DFT results

orthorhombic LuHfMnNi₂ (Pmmm), 1:1 superlattice
functional: r2SCAN
theoretical VBM–CBM gap: 0.00 eV

Mg2ZnAl2 (P2/m)
functional: PBEsol
formation energy: 0.03 eV atom⁻¹

cubic PdAu (Pm3̄m), 1:1 superlattice
functional: r2SCAN
average volume per atom: 16.3 Å³/atom

chalcopyrite CuInSe2 (I-42d)
functional: r2SCAN
formation energy: -0.56 eV atom⁻¹
experiment: formation enthalpy -200 kJ/mol

orthorhombic ZrTiGe₄ (F222), 1:1 superlattice
functional: r2SCAN
ρ: 6.978 g cm⁻³
average nearest-neighbor distance: 2.684 Å
a-axis lattice constant: 5.168 Å
lattice parameter b: 8.826 Å
unit-cell parameter c: 8.965 Å
Ti–neighbour distance averaged over the 10 closest atoms: 2.855 Å

monoclinic Ba₂ZrPbO₆ (C2/m)
functional: HSE06
theoretical VBM–CBM gap: 3.87 eV

tetragonal Cu₆InSn (P4/nmm), 2:2 superlattice
functional: r2SCAN+D3(BJ)
theoretical VBM–CBM gap: 0.00 eV

orthorhombic La₂Ir₂Zn (Immm)
functional: SevenNet-0 (machine-learned potential)
formation energy: -0.68 eV atom⁻¹